Computed values

Q: What does r²SCAN+rVV10 give for CsNb3S6 (P-62m)?
A: The ρ is 3.89 g/cc, the cohesive energy is 5.37 eV per atom and the D(E_F) is 0.52 per eV per atom.

Q: What does r²SCAN give for MgTiNi2Sb2 (I-42d)?
A: The ρ is 6.81 g/cc, the energy relative to competing phases is -66 meV per atom and the cohesive energy is 4.09 eV per atom.

Measurements on BaCeO3 (tetragonal) find a density of 6.363 g/cm³.
Q: What does r²SCAN give for rhombohedral perovskite barium cerate?
A: The ρ is 6.30 g/cc, the energy relative to competing phases is -36 meV per atom and the cohesive energy is 6.33 eV per atom.

When AgF2 (orthorhombic, Pbca) is measured, the density is 5.942 g/cm³.
Q: What does r²SCAN give for AgF2 (silver(II) fluoride) (Cmce)?
A: The ρ is 5.79 g/cc, the energy relative to competing phases is -63 meV per atom and the cohesive energy is 2.87 eV per atom.

In the lab, Mn2P2O7 (C2/m) shows a density of 3.71 g/cm³.
Q: What does r²SCAN+U+rVV10 give for thortveitite-type manganese(II) pyrophosphate?
A: The ρ is 3.75 g/cc.

Task: estimate the GGA-PBEsol result for antiperovskite Ti3InC (Pm-3m).
Answer: ρ 6.07 g/cc and D(E_F) 0.67 per eV per atom

Task: estimate the r²SCAN result for GdYB4C4 (I422).
Answer: ρ 5.41 g/cc, energy relative to competing phases 12 meV per atom, cohesive energy 6.85 eV per atom and D(E_F) 0.15 per eV per atom

Q: What does r²SCAN+U give for Cs2NaCeF6 (Fm-3m)?
A: The ρ is 4.62 g/cc.

Task: estimate the r²SCAN result for La2NiBi (Pnma).
Answer: ρ 7.73 g/cc and cohesive energy 4.49 eV per atom

Task: estimate the r²SCAN+U result for Fe2AuF3 (Imm2).
Answer: ρ 7.02 g/cc and energy relative to competing phases 256 meV per atom

Q: What does r²SCAN+rVV10 give for CsK5Te3 (P3m1)?
A: The ρ is 2.78 g/cc, the energy relative to competing phases is 34 meV per atom and the cohesive energy is 2.63 eV per atom.

Task: estimate the GGA-PBE result for Zr2AlSi2 (P4/mbm).
Answer: ρ 5.09 g/cc, cohesive energy 5.65 eV per atom and D(E_F) 0.79 per eV per atom

Task: estimate the r²SCAN result for PbCd2O4 (Pbam).
Answer: ρ 8.78 g/cc, energy relative to competing phases -14 meV per atom and cohesive energy 3.51 eV per atom

Q: What does r²SCAN+rVV10 give for CsCuHgSe2 (I-4m2)?
A: The ρ is 6.92 g/cc, the energy relative to competing phases is 82 meV per atom and the cohesive energy is 2.80 eV per atom.

Q: What does r²SCAN give for Gd2Cl7 (P1)?
A: The ρ is 3.83 g/cc, the energy relative to competing phases is 143 meV per atom and the cohesive energy is 4.09 eV per atom.

Q: What does r²SCAN give for Gd2CCl (R-3m)?
A: The ρ is 7.41 g/cc, the energy relative to competing phases is -48 meV per atom, the cohesive energy is 5.52 eV per atom and the D(E_F) is 0.24 per eV per atom.

Experiment gives Rb2Te (phase not stated) a density of 3.62 g/cm³ (pycnometric).
Task: estimate the r²SCAN+rVV10 result for Rb2Te (rubidium telluride) (I41/amd).
Answer: ρ 2.30 g/cc and cohesive energy 2.41 eV per atom

Q: What does r²SCAN give for HfZrTi2Al2 (P-6m2)?
A: The ρ is 6.34 g/cc, the energy relative to competing phases is 35 meV per atom, the cohesive energy is 5.12 eV per atom and the D(E_F) is 0.89 per eV per atom.

Q: What does GGA-PBE give for NaLa2FeO6 (P21/c)?
A: The ρ is 5.84 g/cc, the energy relative to competing phases is -33 meV per atom and the cohesive energy is 5.74 eV per atom.

Task: estimate the r²SCAN result for CuFeGaO4 (C2/c).
Answer: ρ 5.77 g/cc and cohesive energy 4.74 eV per atom

Q: What does r²SCAN+rVV10 give for TiSiAs (C2/m)?
A: The ρ is 5.22 g/cc, the energy relative to competing phases is 205 meV per atom, the cohesive energy is 4.78 eV per atom and the D(E_F) is 0.35 per eV per atom.

Task: estimate the r²SCAN result for AgBe2C (P-3m1).
Answer: ρ 5.72 g/cc and D(E_F) 0.162 per eV per atom

Task: estimate the r²SCAN+rVV10 result for Pb6Mg2Ge11O30 (P3).
Answer: ρ 6.80 g/cc, energy relative to competing phases 25 meV per atom and cohesive energy 4.96 eV per atom

Task: estimate the r²SCAN+rVV10 result for NbSiS (P4/nmm).
Answer: ρ 5.05 g/cc, energy relative to competing phases 110 meV per atom, cohesive energy 5.72 eV per atom and D(E_F) 0.38 per eV per atom

In experiments on W2B (I4/mcm), the density is 17.09 g/cm³.
Q: What does GGA-PBE give for W2B (ditungsten boride) (Pnma)?
A: The ρ is 16.61 g/cc, the energy relative to competing phases is 83 meV per atom, the cohesive energy is 7.86 eV per atom and the D(E_F) is 0.49 per eV per atom.

Q: What does r²SCAN+U give for K14Co8O23 (C2/m)?
A: The ρ is 2.97 g/cc and the energy relative to competing phases is 34 meV per atom.

Q: What does r²SCAN+rVV10 give for BaGa2SnS6 (P1)?
A: The ρ is 4.04 g/cc, the energy relative to competing phases is 24 meV per atom and the cohesive energy is 4.14 eV per atom.

Task: estimate the r²SCAN result for YTh2SiN5 (P4/ncc).
Answer: ρ 8.41 g/cc, energy relative to competing phases 31 meV per atom and cohesive energy 6.67 eV per atom

Task: estimate the r²SCAN result for Mn3Fe2O2F8 (P-421m).
Answer: ρ 4.27 g/cc, energy relative to competing phases 23 meV per atom and cohesive energy 4.67 eV per atom

Q: What does r²SCAN give for CuFeF6 (P21/m)?
A: The ρ is 3.94 g/cc, the energy relative to competing phases is 10 meV per atom and the cohesive energy is 3.88 eV per atom.

Task: estimate the r²SCAN result for La2RhAu (Amm2).
Answer: ρ 9.32 g/cc, cohesive energy 5.02 eV per atom and D(E_F) 0.60 per eV per atom

Q: What does r²SCAN give for Li3AsSe4 (P-43m)?
A: The ρ is 3.57 g/cc and the cohesive energy is 3.00 eV per atom.